formula; space group; system; theory; largest spin moment on one atom [μB]
Ca4Ni9O17; C2; -; PBE+U; 2.060
MgNiO2; C2/m; -0.75% biaxial strain in the (001) plane; HSE06; 1.726
Ba4Cd3Mn2As6; Cmcm; -; PBE; 4.000
LiFeNbO4; Imma; spins ferromagnetic; LDA; 3.609
NaCuV2O6; C2/c; -; PBE+U; 0.000
vanadium diiodide; P-3m1; -; PBEsol; 2.491
Mn4CrB3O10; Cm; -; r2SCAN; 4.560
K2Cr4O9; P42/m; -; r2SCAN; 2.020
Li2CoTiO4; P2/m; -; PBE; 0.938
SrFe2P4O14; P-1; spins ferromagnetic; LDA+U; 4.248
Na2H4NiSe2O10; P-1; +2% biaxial strain in the (100) plane, other dimensions held; r2SCAN0; 1.801
Cu8VO6; P63cm; -; r2SCAN; 1.570